Computed values

- Fr2Se, (110) film, about 15 Å thick, with Cs for the outermost Fr: DFT-PBEsol avg. NN distance r_NN 3.576 angstrom, height difference Δz between the highest and lowest atoms 11.84 angstrom, d_NN between a substituted site and the rest of the film 3.572 angstrom
- BaIrPdIn2 (space group P4/nmm), (1 0 0) facet, 4.7 Å film: DFT-r2SCAN avg. NN distance r_NN 2.787 angstrom, distance between the top and bottom atomic planes of the slab 3.238 angstrom, closest atom–atom distance 2.664 angstrom
- WCo2Ni, (100)-cut slab, about 9 Å thick ({110} on the underlying tetragonal axes), with Ir for the outermost Co: DFT-PBEsol avg. NN distance r_NN 2.491 angstrom, height difference Δz between the highest and lowest atoms 7.392 angstrom, d_NN between a substituted site and the rest of the film 2.485 angstrom
- rubidium pentafluoroantimonate(III) (space group Cmcm), (0 0 1) facet, 13.6 Å film: DFT-r2SCAN avg. NN distance r_NN 2.239 angstrom, distance between the top and bottom atomic planes of the slab 12.56 angstrom, closest atom–atom distance 1.965 angstrom
- Ru5Rh (space group C2/m), (1 0 0) facet, 9.4 Å film: DFT-r2SCAN avg. NN distance r_NN 2.568 angstrom, distance between the top and bottom atomic planes of the slab 8.728 angstrom, closest atom–atom distance 2.485 angstrom
- Sc5GeTe5 (space group C2/m), (1 0 0) facet, 12.1 Å film: DFT-r2SCAN avg. NN distance r_NN 2.782 angstrom, distance between the top and bottom atomic planes of the slab 10.69 angstrom, closest atom–atom distance 2.611 angstrom
- Cs2Y2S3Te (space group P3m1), (11-20) facet, 8.3 Å film: DFT-HSE06 avg. NN distance r_NN 2.854 angstrom, distance between the top and bottom atomic planes of the slab 7.798 angstrom, closest atom–atom distance 2.573 angstrom
- MnNi5, (10-10)-cut slab, about 7 Å thick ({11-20} on the underlying hexagonal axes), with Pt for the outermost Ni: DFT-PBEsol avg. NN distance r_NN 2.443 angstrom, height difference Δz between the highest and lowest atoms 6.680 angstrom, d_NN between a substituted site and the rest of the film 2.486 angstrom
- IrRhAl4, (010)-cut slab, about 7 Å thick (on the ordered crystal's own axes), with Co for the outermost Al: DFT-PBEsol avg. NN distance r_NN 2.417 angstrom, height difference Δz between the highest and lowest atoms 5.081 angstrom, d_NN between a substituted site and the rest of the film 2.400 angstrom
- Ge2Te3 (space group R-3m), (11-20) facet, 10.1 Å film: DFT-PBEsol avg. NN distance r_NN 2.709 angstrom, distance between the top and bottom atomic planes of the slab 8.579 angstrom, closest atom–atom distance 2.608 angstrom
- ReCr2O6 (space group P42/mnm), (100) surface, 6.7 Å film: DFT-r2SCAN avg. NN distance r_NN 1.863 angstrom, distance between the top and bottom atomic planes of the slab 6.411 angstrom, closest atom–atom distance 1.788 angstrom
- Pb2CdSe2Te (space group Immm), (0 1 0) facet, 12.1 Å film: DFT-r2SCAN avg. NN distance r_NN 2.862 angstrom, distance between the top and bottom atomic planes of the slab 9.934 angstrom, closest atom–atom distance 2.797 angstrom